Computed values

Crystal & Space group & Case & Theory & Remark & Result \\
\hline
Al5 Co4 Mn1 & P4/mmm & [100] axis strained uniaxially by +0.75% & PBEsol & - & electronic density of states near the Fermi level (within about 0.2 eV) 0.477 states/eV per atom; electron spin polarization in an energy window around E$_{F}$ -20.36 %; maximum local spin moment 1.922 Bohr magnetons; strain energy E$_{s}$ 0.453 meV/atom; stress along the uniaxial loading direction (positive for tension) 1.683 GPa \\
Hf1 In2 Rh4 Si1 & P4/mmm & +1% equibiaxial strain in (001) & PBEsol & - & electronic density of states near the Fermi level (within about 0.2 eV) 0.544 states/eV per atom; strain energy E$_{s}$ 1.772 meV/atom; mean in-plane stress σ$_{∥}$ (positive = tensile) 1.814 GPa \\
Cr5 Ga2 Ti1 & P$\bar{4}$m2 & - & optB88-vdW & - & electronic density of states near the Fermi level (within about 0.2 eV) 0.799 states/eV per atom \\
Ag5 Li3 & P4/mmm & at a pressure of 12 GPa & PBEsol & - & electronic density of states near the Fermi level (within about 0.2 eV) 0.314 states/eV per atom \\
CdRuNi2C & P4/mmm & +3% uniaxial strain along [100] & r2SCAN+rVV10 & - & electronic density of states near the Fermi level (within about 0.2 eV) 0.390 states/eV per atom; strain energy E$_{s}$ 7.869 meV/atom; stress along the uniaxial loading direction (positive for tension) 6.851 GPa \\
Ba1 Sn3 Zn1 & I4mm & - & MS1 & - & electronic density of states near the Fermi level (within about 0.2 eV) 0.353 states/eV per atom \\
Mo6 Pb1 Sn1 & Pm$\bar{3}$ & - & v2-sregTM & - & electronic density of states near the Fermi level (within about 0.2 eV) 0.585 states/eV per atom \\
Li1 O6 Pb2 Ru1 & I4/m & - & LDA+U & - & electronic density of states near the Fermi level (within about 0.2 eV) 0.345 states/eV per atom \\
ZnNi5 & P-62m & on the lattice of MgNi5 & PBEsol & - & electronic density of states near the Fermi level (within about 0.2 eV) 1.563 states/eV per atom; electron spin polarization in an energy window around E$_{F}$ -68.62 %; maximum local spin moment 0.435 Bohr magnetons; magnetocrystalline anisotropy energy (positive for an easy axis) 0.046 meV/atom; magneto-crystalline anisotropy energy (MAE) per volume (positive values favour an easy axis) 0.652 MJ/m³; orbital magnetic moment of the most magnetic element 0.038 Bohr magnetons \\
C1 Mo2 N3 Nb2 & P3m1 & - & LDA & - & electronic density of states near the Fermi level (within about 0.2 eV) 0.415 states/eV per atom \\
Ti (titanium) & P6/mmm & - & r2SCAN & doubtful: the average over energy may be far from the value at the Fermi level itself, and can even change the other way & electronic density of states near the Fermi level (within about 0.2 eV) 0.841 states/eV per atom \\
Ti5Tl3 & Cmmm & - & PBEsol & - & electronic density of states near the Fermi level (within about 0.2 eV) 1.243 states/eV per atom; electron spin polarization in an energy window around E$_{F}$ 2.16 %; maximum local spin moment 0.317 Bohr magnetons \\